When CF2 adsorbed on an α-cristobalite SiO2(101) slab carrying 4.9 Si-CH3 per nm² (coverage 0.61 per nm², intact) is calculated with r2SCAN+rVV10 (remark: at best metastable, as a reacted form is lower in r2SCAN+rVV10), the deformation energy of the surface is 0.03 eV, the deformation energy of the adsorbate is 0.00 eV, the interaction energy of the deformed adsorbate and surface is -0.23 eV, the nonlocal dispersion term of the adsorption energy is -0.14 eV, the zero-point energy change on adsorption is 0.03 eV and the highest harmonic wavenumber of the adsorbate is 1208 cm-1.
We ran r2SCAN+rVV10 on HCl/β-Si3N4(0001) with 6.0 nm⁻² Si–H and 6.0 nm⁻² NH (coverage 0.67 per nm², intact) and found that its deformation energy of the surface is 0.03 eV, its deformation energy of the adsorbate is 0.04 eV, its interaction energy of the deformed adsorbate and surface is -0.41 eV, its nonlocal dispersion term of the adsorption energy is -0.09 eV, its zero-point energy change on adsorption is 0.05 eV and its highest harmonic wavenumber of the adsorbate is 2275 cm-1.
We ran r2SCAN+rVV10 on dichloro(tetramethylethylenediamine)cobalt adsorbed on hydroxylated α-Al2O3(0001), with 15.3 bridging OH per nm² (coverage 0.73 per nm², intact) and found that its deformation energy of the surface is 0.15 eV, its deformation energy of the adsorbate is 0.04 eV, its interaction energy of the deformed adsorbate and surface is -1.30 eV and its nonlocal dispersion term of the adsorption energy is -0.51 eV.
When acetylacetone (enol) adsorbed on hydroxylated monoclinic HfO2(-111), with 2.3 terminal OH, 2.3 bridging OH and 2.3 H2O per nm² (coverage 0.76 per nm², intact) is calculated with r2SCAN+rVV10 (remark: at best metastable, as a reacted form is lower in r2SCAN+rVV10), the deformation energy of the surface is 0.28 eV, the deformation energy of the adsorbate is 0.17 eV, the interaction energy of the deformed adsorbate and surface is -1.70 eV and the nonlocal dispersion term of the adsorption energy is -0.43 eV.